Q: What does RPBE//r2SCAN+rVV10 give for the reaction O-SiH3* + MeOH → O-SiH2(OMe)* + H2 (co-reactant's ligand exchange; following O-H* + SiH3(NiPr2) → O-SiH3* + HNiPr2; the grafted Si is bonded to one O of the surface) on α-cristobalite SiO₂(101) slab with 4.9 single Si–OH groups per square nanometer of surface (1.63 nm² supercell) (remark: r2SCAN+rVV10 missed its lab check on barriers; a higher saddle may lie on the way)?
A: The reaction barrier with respect to the adsorbed initial state is 1.51 eV, the energy of the activated complex with the isolated reactants taken as zero is 1.25 eV and the reverse barrier from the adsorbed products is 2.11 eV.

Q: What does r2SCAN molecular dynamics give for the recoil ejection of MoF from the surface of initially bare Mo(110), then modified (added F: 3.6 per nm²) (kick along the outward normal to the group MoF as a whole with ligands that it shared with its neighbours, which has 10 Mo-Mo and 2 F-Mo bonds to the surface and whose Mo lies 1.43 Å below the highest atom, 0.84 nm² cell at 0 K, one trajectory after a recoil of 9.093 eV)?
A: The perpendicular kinetic energy E⊥ of MoF at 147.11 fs is 0.94 eV, the perpendicular kinetic energy E⊥ of MoF at 194.71 fs is 0.49 eV and the perpendicular kinetic energy E⊥ of MoF at 260.09 fs is 0.27 eV.

Q: What does r2SCAN give for a Ge dopant on an Al site in intermetallic ScAl [Pm3̄m, #221] (chemical potentials bounded by the elemental phases or spontaneous vacancy formation, competing compounds not considered) (remark: not checked against measurements)?
A: The Ge impurity formation energy in the Sc-rich limit, referenced to bulk Ge is -1.06 eV and the Ge impurity formation energy in the Al-rich limit, referenced to bulk Ge is -0.07 eV.

Task: estimate the rev-vdW-DF2 result for the reaction (CH3)2NNH2* → N(CH3)2* + NH2* on Ru(0001) precovered with 1.3 dmpd per nm² (1.59 nm² cell, dmpd: 2,4-dimethylpentadienyl) (remark: this method missed its lab check on clean surfaces' barriers; any barrier to entering the layer is left out).
Answer: apparent activation energy relative to the gas-phase reactant -1.07 eV

Q: What does HSE06 give for Mg on In's site next to Zr on In's site in bixbyite In2O3 [Ia-3] (charge +1, spin 1/2, on the In site with 6 O at a mean 2.18 Å and the In site with 6 O at a mean 2.19 Å, about C1 symmetry, nucleus: Zr with 6 O at 2.05 to 2.20 Å, part of the defect, 4.98 Å from the atom with the most spin) (remark: the isotropic part lacks core polarization)?
A: The ⁹¹Zr anisotropic hyperfine coupling constant b (A∥ = a + 2b) is -0.10 MHz.

Task: estimate the r2SCAN+rVV10 result for the etch step (*Si)3SiCl + H(g) → (*Si)2SiHCl + *Si• (H• breaking the Si-Si back bond) on Si(111) covered by 1 ML Cl (one per top Si atom) (1.15 nm² surface cell).
Answer: zero-point energy contribution to the adsorption energy prior to reaction 0.03 eV and change in zero-point energy from the separated reactants to the product 0.21 eV

Q: What does PBEsol on rescaled r2SCAN geometries give for S migration by the interstitial mechanism in TiC [Fm-3m] (at rest S takes a site of C and pushes that atom out) (remark: not checked against measurements; the lowest interstitial has a host atom off its site, which may take a high barrier to reach; in the undisturbed crystal it would dissolve less, bind to vacancies much more strongly and perhaps move faster; a lower path may have been missed; reaching this path from the most stable site may cost more)?
A: The migration energy for three-dimensional diffusion excluding zero-point energy is 5.74 eV and the Em for 3D diffusion (incl. r2SCAN ZPE) is 5.72 eV.

Task: estimate the r2SCAN result for cleavage through a sheet of Sc on Rh sites in the (111) plane of Rh [Fm-3m] (4.0 Sc per nm² or 1 per 4 primitive cells of the plane, neutral cell, cut between atomic planes 2.19 Å apart) (remark: r2SCAN probably overstates the clean faces' magnetism).
Answer: cohesive stress at a rigid separation of 2.2 Å 5.36 GPa